Computed values

| crystal | symmetry | system | method | remark | electron work function [eV] |
|---|---|---|---|---|---|
| GdCo2B2 | - | (101)-oriented film, ~10 Å thick | DFT-r2SCAN | doubtful | 4.87 |
| (100) In2GaTe3 surface | I4/mmm | d_slab = 8.6 Å | DFT-r2SCAN | - | 4.70 |
| (100) TiRh2Al surface | I4/mmm | d_slab = 6.2 Å | mBEEF | - | 4.54 |
| (100) CoNi2Zn surface | I4/mmm | d_slab = 3.5 Å | HSE12 | doubtful: the cells may be in different spin or electronic states, so their differences needn't come from the stated change | 4.17 |
| (110) TiTa2NbC4 surface | P4/mmm | d_slab = 6.6 Å | DFT-r2SCAN | - | 3.44 |
| Ca2Sn2AsP | P4mm | (110) surface, 8.9 Å film | DFT-HSE06 | doubtful: the k-mesh, or the interpolation on it, may be too coarse | 3.68 |
| (10-10) Pt2Pd7 surface | P-62m | d_slab = 19.7 Å | DFT-r2SCAN | - | 5.43 |
| (100) La2Au2Ga surface | P4/mbm | d_slab = 7.9 Å | DFT-PBEsol | - | 3.22 |
| (001) Ta5NbMo6 surface | Immm | d_slab = 20.3 Å | r2SCAN+SOC | - | 4.67 |
| (100) Ru2CuAl6 surface | C2/m | d_slab = 16.7 Å | DFT-r2SCAN | - | 3.99 |
| tin sesquiselenide | R-3m | atomically thin sheet, N = 2 layers | DFT (LDA) | - | 5.27 |
| Ca3PdIn3Sn2 | P-62m | (10-10) surface, 19.6 Å film | rev-vdW-DF2 | - | 3.45 |
| (11-20) MgLaPt2Al2 surface | P-3m1 | d_slab = 8.8 Å | MGGAC | - | 4.04 |
| (11-20) BaSc2S3 surface | P-3m1 | d_slab = 7.6 Å | optB88-vdW | - | 2.54 |
| MnAl4 | - | (110)-oriented film, roughly 9 Å in thickness, corresponding to a {210} face of the cubic parent | optPBE-vdW | - | 4.26 |
| (110) Zr2NbBi surface | P4/mmm | d_slab = 15.5 Å | DFT-HSE06 | - | 4.07 |